| compound | system | theory | remark | stable defect charge from VBM to CBM of amorphous Si<sub>3</sub>N<sub>4</sub> [e] |
|---|---|---|---|---|
| interstitial-type Li defect near the boundary of a SiO<sub>2</sub> layer on Si<sub>3</sub>N<sub>4</sub> | 3.2 Å into the amorphous SiO2 from interface 2, bonded to 3 O at charge +1 | HSE06 | one site in one model; shallow levels aren't counted | 1 |